First-principles data

[HSE06] In₆PAs₂Sb₃ (No. 8): theoretical gap between the highest occupied and lowest unoccupied levels = 0.028 eV
[r2SCAN] Ti₂NbRu₃ (No. 123): formation enthalpy = -0.65 eV atom⁻¹
[MACE-MPA-0 (machine-learned potential)] Al₅P₄Sb (No. 8), point defect V(P)⁰ (site 3 of 4), 50-atom cell, from the pure elements: ΔEf = 3.36 eV
[r2SCAN] Mg₅Ag₄Zn (No. 123), point defect V(Mg)⁰ (site 3 of 3), 40-atom cell: average outward displacement of the defect's nearest neighbors = -0.170 Å, largest atomic shift in the host crystal = 0.495 Å